Calculated properties

| Compound | System | Functional | Remark | Energy of the heaped or upright form relative to the flat-lying form [eV] |
|---|---|---|---|---|
| 4-atom tungsten cluster adsorbed on the α-cristobalite SiO₂(101) surface bearing 2.4 trimethylsiloxy and 2.4 OH groups per nm² | before reaction with the surface | HSE06+D3(BJ)//r2SCAN+rVV10 | the same calculation in r2SCAN+rVV10 missed its lab check; may include a change of the surface itself; an atom lies within the surface; rests on an intact structure that is metastable against reacting with the surface; the flat form isn't level | -0.74 |